First-principles data

| formula | symmetry | case | method | remark | result |
|---|---|---|---|---|---|
| Gd₈Lu₇O₂₄Rh | P1̄ | - | r2SCAN meta-GGA | the magnetic order is undecided | maximum magnetic moment on an individual atom 6.85 Bohr magnetons; magnetisation μ_0M 0.00 T; lowest energy among non-FM spin configurations, referenced to FM -1 meV per magnetic atom |
| Ge₃LiSbTe₅ | R3m | neutral Ge-site vacancy, Ge-rich conditions | r2SCAN+rVV10 | - | formation energy E_f 0.18 eV |
| V6O11 | P-1 | (102) surface | r2SCAN+rVV10 | - | surface energy γ 1.35 J/m^2 |
| IrMo₃Zr₂ | P6₃/mmc | - | r2SCAN meta-GGA | - | magnetic moment per atom 0.00 μ_B/atom |
| tristrontium silicate | P4/ncc | - | DD-r2SCANH with spin-orbit coupling | - | computed bandgap 7.21 eV |
| AsGe₃Te₄ | Imm2 | neutral Ge-site vacancy | r2SCAN+rVV10 | - | vacancy-induced change in total magnetic moment 0.00 Bohr magnetons |
| Gd₂O₁₅W₄ | P2₁/c | - | HSE06 hybrid DFT | - | computed minimum vertical gap between the valence and conduction bands 5.51 eV |
| Cs3InO3 | C2/m | - | r2SCAN meta-GGA | - | ρ 5.25 g cm⁻³; signed distance to the hull of all other phases (positive above) 8 meV atom⁻¹; E_coh per atom 3.36 eV atom⁻¹ |
| Ag₂CdS₃SiTe | Cm | - | r2SCAN meta-GGA | - | electronic contribution to the dielectric constant from r2SCAN 6.75 |
| GeMnZr (101) surface | Pnma | slab: large | r2SCAN meta-GGA | - | fluorine adsorption energy calculated with the r²SCAN functional -2.647 eV |
| Ca4Sb2S | I-42d | (211) surface | r2SCAN meta-GGA | - | surface energy γ 0.66 J/m^2 |
| Th4C2O | C2/m | - | r2SCAN meta-GGA | - | computed bandgap 0.00 eV |